Simulation summary

Crystal; Space group; Case; Theory; Remark; Result
amorphous Ga-Zn-O with Ga:Zn = 1:1; -; O atom (neighbours Ga at 1.88 Å (which has 5 O), Ga at 1.89 Å (4 O), Zn at 1.95 Å (5 O), Zn at 2.47 Å (5 O)), pristine, quenched model 7; LAK ΔSCF on r2SCAN geometries; "not checked against measurements; a learned potential made the glass"; EB(O 1s) − ⟨EB(O 1s, defect-free film)⟩ -0.41 eV
monoclinic HfO₂; P2₁/c, No. 14; complex formed by a H interstitial and Ca replacing Hf, charge -1, atom: Ca with 1 H at 2.17 Å and 7 O at 2.24 to 2.37 Å, part of the defect; r2SCAN ΔSCF; such values missed their lab check, which had only other elements; "Ca 2p BE shift referenced to the calcium-on-hafnium defect with charge -2 0.41 eV; initial-state contribution to the Ca 2p core-level shift relative to substitutional Ca on the Hf site in charge state -2 0.44 eV; final-state component of the Ca 2p CLS (vs. Ca_Hf with q = -2) -0.03 eV"